formula	symmetry	case	method	remark	result
Si2 Ti1	Fddd, orthorhombic	C54 structure, b < a < c, uniaxial strain perpendicular to (010), in-plane lattice parameters fixed	r2SCAN meta-GGA	-	true tensile stress (at 1.2% tensile strain) 3.90 GPa; true tensile stress (at 3% tensile strain) 9.10 GPa; true tensile stress (at 6% tensile strain) 16.2 GPa; true tensile stress (at 9% tensile strain) 21.6 GPa; true tensile stress (at 12% tensile strain) 25.7 GPa; true tensile stress (at 15% tensile strain) 28.3 GPa
Ga2O3	C2/m	β-gallia-type structure, axes b < c < a, β = 104°, in uniaxial strain normal to (010), lateral lattice held	DFT (PBEsol)	past the first instability in r2SCAN	true tensile stress (at 9% tensile strain) 22.7 GPa; true tensile stress (at 12% tensile strain) 27.2 GPa; true tensile stress (at 15% tensile strain) 30.3 GPa; true tensile stress (at 18% tensile strain) 32.0 GPa; true tensile stress (at 21% tensile strain) 32.2 GPa; true tensile stress (at 22.5% tensile strain) 31.8 GPa
B2 Ti1	P6/mmm, hexagonal	AlB2-type, uniaxial tension along [0001], other stress components relaxed	RPBE	-	true tensile stress (at 1% tensile strain) 3.99 GPa; true tensile stress (at 2.5% tensile strain) 9.69 GPa; true tensile stress (at 5% tensile strain) 18.5 GPa; true tensile stress (at 7.5% tensile strain) 26.3 GPa; true tensile stress (at 10% tensile strain) 33.1 GPa; true tensile stress (at 12.5% tensile strain) 39.0 GPa
Al3Sc	Pm-3m	L12 structure, under a constant hydrostatic pressure of 4 GPa, in tension along [100], other stresses relaxed, stress and strain counted from the hydrostatic state	RPBE	past the first instability in r2SCAN	true tensile stress (at 30% tensile strain) 19.9 GPa; true tensile stress (at 32.5% tensile strain) 19.8 GPa; true tensile stress (at 35% tensile strain) 19.7 GPa; true tensile stress (at 37.5% tensile strain) 19.7 GPa; true tensile stress (at 40% tensile strain) 19.6 GPa; true tensile stress (at 42.5% tensile strain) 19.6 GPa
N1 Zr1	Fm-3m, cubic	stretched along [100] with all other stress components relaxed to a constant 2 GPa hydrostatic tension, stress and strain in excess of their hydrostatic values	RPBE	-	true tensile stress (at 1% tensile strain) 4.01 GPa; true tensile stress (at 2.5% tensile strain) 9.29 GPa; true tensile stress (at 5% tensile strain) 16.3 GPa; true tensile stress (at 7.5% tensile strain) 21.1 GPa
C1 W1	P-6m2, hexagonal	WC-type, uniaxial strain perpendicular to (11-20), lateral lattice parameters fixed	DFT (PBEsol)	-	true tensile stress (at 36% tensile strain) 76.3 GPa
Si3N4	P31c	α-Si3N4-type structure, in tension along [2-1-10], other stresses relaxed	r2SCAN meta-GGA	-	true tensile stress (at 1% tensile strain) 3.65 GPa; true tensile stress (at 2.5% tensile strain) 9.12 GPa; true tensile stress (at 5% tensile strain) 17.9 GPa; true tensile stress (at 7.5% tensile strain) 26.4 GPa; true tensile stress (at 10% tensile strain) 34.2 GPa; true tensile stress (at 12.5% tensile strain) 41.3 GPa
O2 Ti1	P42/mnm, tetragonal	rutile-type, pulled along [100] with all other stress components at zero	r2SCAN meta-GGA	-	true tensile stress (at 1% tensile strain) 1.53 GPa
AlSb	F-43m	in tension along [100], other stresses relaxed	DFT (PBEsol)	-	true tensile stress (at 30% tensile strain) 14.2 GPa; true tensile stress (at 32.5% tensile strain) 12.9 GPa
In1 P1	F-43m, cubic	ordered Mg-for-In substitution (1 per 8 In sites), F-43m In7MgP8 cell, zero net charge, [111] tensile loading, transverse and shear stresses relaxed	DFT (PBEsol)	-	true tensile stress (at 1% tensile strain) 0.79 GPa; true tensile stress (at 2.5% tensile strain) 2.00 GPa; true tensile stress (at 5% tensile strain) 4.10 GPa; true tensile stress (at 7.5% tensile strain) 6.31 GPa; true tensile stress (at 10% tensile strain) 8.42 GPa; true tensile stress (at 12.5% tensile strain) 10.2 GPa
S1 Zn1	P63mc, hexagonal	wurtzite, uniaxial tension along [2-1-10], all other stress components relaxed	DFT (PBEsol)	-	true tensile stress (at 1% tensile strain) 0.91 GPa; true tensile stress (at 2.5% tensile strain) 2.24 GPa; true tensile stress (at 5% tensile strain) 4.29 GPa; true tensile stress (at 7.5% tensile strain) 6.06 GPa; true tensile stress (at 10% tensile strain) 7.64 GPa; true tensile stress (at 12.5% tensile strain) 8.88 GPa
W	Im-3m	ordered alloy with Mg on 1 of 16 W sites, neutral W15Mg cell of symmetry Pm-3m, in tension along [100], other stresses relaxed	RPBE	-	true tensile stress (at 1% tensile strain) 3.25 GPa; true tensile stress (at 2.5% tensile strain) 7.76 GPa; true tensile stress (at 5% tensile strain) 14.2 GPa; true tensile stress (at 7.5% tensile strain) 19.0 GPa; true tensile stress (at 10% tensile strain) 21.8 GPa; true tensile stress (at 12.5% tensile strain) 23.2 GPa
F2 Mg1	P42/mnm, tetragonal	rutile-type, pulled along [001] with all other stress components at zero	RPBE	past the first instability in r2SCAN	true tensile stress (at 20% tensile strain) 16.5 GPa; true tensile stress (at 22.5% tensile strain) 17.1 GPa; true tensile stress (at 25% tensile strain) 17.5 GPa; true tensile stress (at 27.5% tensile strain) 17.7 GPa; true tensile stress (at 30% tensile strain) 17.7 GPa; true tensile stress (at 32.5% tensile strain) 17.6 GPa
N1 Ti1	Fm-3m, cubic	ordered Cu-for-Ti substitution (1 per 8 Ti sites), R3m Ti7CuN8 cell, zero net charge, [100] tensile loading, transverse and shear stresses relaxed	RPBE	the cell distorts with no load, and only one orientation of that was followed	true tensile stress (at 8.8% tensile strain) 14.7 GPa; true tensile stress (at 9.1% tensile strain) 14.0 GPa; true tensile stress (at 9.4% tensile strain) 13.7 GPa; true tensile stress (at 10% tensile strain) 13.1 GPa
HfO2	Pca21	polar orthorhombic structure, axes b < c < a, in tension along [100], other stresses relaxed	DFT (PBEsol)	-	true tensile stress (at 1% tensile strain) 3.20 GPa; true tensile stress (at 2.5% tensile strain) 7.59 GPa; true tensile stress (at 3.8% tensile strain) 10.7 GPa; true tensile stress (at 4.4% tensile strain) 11.8 GPa; true tensile stress (at 5% tensile strain) 12.8 GPa; true tensile stress (at 5.6% tensile strain) 13.0 GPa
Mo	Im-3m, cubic	ordered Cr-for-Mo substitution (1 per 16 Mo sites), uncharged Mo15Cr ordered cell, symmetry Pm-3m, pulled along [100] under uniaxial stress	RPBE	-	true tensile stress (at 12.5% tensile strain) 26.3 GPa; true tensile stress (at 13.8% tensile strain) 25.5 GPa; true tensile stress (at 15% tensile strain) 24.2 GPa
C1 Si1	F-43m, cubic	stretched along [210], otherwise unconstrained	DFT (PBEsol)	-	true tensile stress (at 30% tensile strain) 57.6 GPa; true tensile stress (at 32.5% tensile strain) 56.6 GPa; true tensile stress (at 35% tensile strain) 55.1 GPa
Ge1 Ni1	Pnma, orthorhombic	MnP-type, b < a < c, uniaxial tension along [001], all other stress components relaxed	DFT (PBEsol)	-	true tensile stress (at 10% tensile strain) 8.07 GPa; true tensile stress (at 10.6% tensile strain) 7.93 GPa; true tensile stress (at 11.2% tensile strain) 1.66 GPa; true tensile stress (at 12.5% tensile strain) 2.38 GPa
Ge	Fd-3m	ordered alloy with Se on 1 of 16 Ge sites, neutral Ge15Se cell of symmetry F-43m, in tension along [111], other stresses relaxed	RPBE	-	true tensile stress (at 1% tensile strain) 0.59 GPa; true tensile stress (at 2.5% tensile strain) 1.71 GPa; true tensile stress (at 5% tensile strain) 3.41 GPa; true tensile stress (at 7.5% tensile strain) 4.84 GPa; true tensile stress (at 10% tensile strain) 6.05 GPa; true tensile stress (at 12.5% tensile strain) 6.96 GPa
Cu	Fm-3m, cubic	ordered Ge-for-Cu substitution (1 per 16 Cu sites), charge-neutral Cu15Ge supercell (Im-3m) under uniaxial tensile stress along [110]	r2SCAN meta-GGA	-	true tensile stress (at 8.8% tensile strain) 4.57 GPa; true tensile stress (at 10% tensile strain) 4.03 GPa
Ga1 N1	P63mc, hexagonal	ordered Sc-for-Ga substitution (1 per 8 Ga sites), B4 parent lattice, cell formula Ga7ScN8, cell symmetry P3m1, total charge 0, tensile axis [0001], uniaxial stress conditions	RPBE	-	true tensile stress (at 1% tensile strain) 2.56 GPa; true tensile stress (at 2.5% tensile strain) 6.34 GPa; true tensile stress (at 5% tensile strain) 12.4 GPa; true tensile stress (at 7.5% tensile strain) 17.7 GPa; true tensile stress (at 10% tensile strain) 21.6 GPa; true tensile stress (at 12.5% tensile strain) 23.1 GPa
Al1 As1	F-43m, cubic	uniaxial tension along [100] superimposed on a constant hydrostatic pressure of 4 GPa, other stress components relaxed, stress and strain relative to the hydrostatic state	RPBE	-	true tensile stress (at 1% tensile strain) 0.75 GPa; true tensile stress (at 2.5% tensile strain) 1.93 GPa; true tensile stress (at 5% tensile strain) 4.07 GPa; true tensile stress (at 7.5% tensile strain) 6.37 GPa; true tensile stress (at 10% tensile strain) 8.77 GPa; true tensile stress (at 12.5% tensile strain) 11.2 GPa
Ru1 Si1	Pm-3m, cubic	uniaxial tension along [111] superimposed on a constant hydrostatic pressure of 4 GPa, other stress components relaxed, stress and strain relative to the hydrostatic state	RPBE	past the first instability in r2SCAN	true tensile stress (at 40% tensile strain) 20.1 GPa; true tensile stress (at 42.5% tensile strain) 19.9 GPa
Al3 Nb1	I4/mmm, tetragonal	D022 structure, uniaxial tension along [100] at a constant hydrostatic pressure of 4 GPa, all other stress components relaxed, stress and strain measured from the hydrostatic state	RPBE	-	true tensile stress (at 13.8% tensile strain) 22.2 GPa; true tensile stress (at 14.4% tensile strain) 22.4 GPa
B2 Zr1	P6/mmm, hexagonal	AlB2-type, uniaxial tension along [2-1-10], other stress components relaxed	DFT (PBEsol)	past the first instability in r2SCAN	true tensile stress (at 27.5% tensile strain) 63.0 GPa; true tensile stress (at 30% tensile strain) 62.6 GPa; true tensile stress (at 32.5% tensile strain) 61.6 GPa
Be	P63/mmc, hexagonal	stretched along [10-10], otherwise unconstrained	RPBE	-	true tensile stress (at 1% tensile strain) 2.87 GPa; true tensile stress (at 2.5% tensile strain) 6.96 GPa; true tensile stress (at 5% tensile strain) 13.1 GPa; true tensile stress (at 7.5% tensile strain) 18.4 GPa; true tensile stress (at 10% tensile strain) 22.8 GPa; true tensile stress (at 12.5% tensile strain) 26.0 GPa
Si3 W5	I4/mcm, tetragonal	W5Si3-type, uniaxial tension along [100], other stress components relaxed	RPBE	-	true tensile stress (at 15% tensile strain) 21.6 GPa; true tensile stress (at 17.5% tensile strain) 22.0 GPa; true tensile stress (at 20% tensile strain) 21.9 GPa; true tensile stress (at 22.5% tensile strain) 21.8 GPa; true tensile stress (at 25% tensile strain) 21.7 GPa; true tensile stress (at 27.5% tensile strain) 20.5 GPa
Co	P63/mmc, hexagonal	uniaxial strain ⊥ (10-10), zero transverse strain	RPBE	past the first instability in PBEsol	true tensile stress (at 15% tensile strain) 26.4 GPa; true tensile stress (at 18% tensile strain) 28.0 GPa; true tensile stress (at 21% tensile strain) 29.1 GPa; true tensile stress (at 24% tensile strain) 29.8 GPa; true tensile stress (at 27% tensile strain) 30.2 GPa; true tensile stress (at 30% tensile strain) 30.1 GPa
K1 O3 Ta1	Pm-3m, cubic	cubic perovskite, [110] uniaxial-stress tensile loading, transverse and shear stresses relaxed	RPBE	past the first instability in r2SCAN	true tensile stress (at 30% tensile strain) 49.4 GPa; true tensile stress (at 32.5% tensile strain) 50.4 GPa; true tensile stress (at 35% tensile strain) 50.9 GPa; true tensile stress (at 37.5% tensile strain) 50.8 GPa; true tensile stress (at 40% tensile strain) 50.3 GPa; true tensile stress (at 42.5% tensile strain) 49.7 GPa
Ir1 Si1	Pnma, orthorhombic	MnP-type, b < a < c, uniaxial tension along [010], all other stress components relaxed	r2SCAN meta-GGA	-	true tensile stress (at 1% tensile strain) 0.78 GPa; true tensile stress (at 2.5% tensile strain) 1.42 GPa; true tensile stress (at 5% tensile strain) 2.42 GPa; true tensile stress (at 7.5% tensile strain) 4.17 GPa; true tensile stress (at 10% tensile strain) 6.56 GPa; true tensile stress (at 12.5% tensile strain) 9.14 GPa
O1 Zn1	P63mc, hexagonal	wurtzite, uniaxial tension along [2-1-13], all other stress components relaxed	RPBE	-	true tensile stress (at 1% tensile strain) 1.10 GPa; true tensile stress (at 2.5% tensile strain) 2.81 GPa; true tensile stress (at 5% tensile strain) 5.62 GPa; true tensile stress (at 7.5% tensile strain) 8.42 GPa; true tensile stress (at 10% tensile strain) 11.1 GPa; true tensile stress (at 12.5% tensile strain) 13.4 GPa
AlP	F-43m	in tension along [111], other stresses relaxed	r2SCAN meta-GGA	-	true tensile stress (at 1% tensile strain) 1.62 GPa; true tensile stress (at 2.5% tensile strain) 4.00 GPa; true tensile stress (at 5% tensile strain) 7.79 GPa; true tensile stress (at 7.5% tensile strain) 11.3 GPa; true tensile stress (at 10% tensile strain) 14.2 GPa; true tensile stress (at 12.5% tensile strain) 16.5 GPa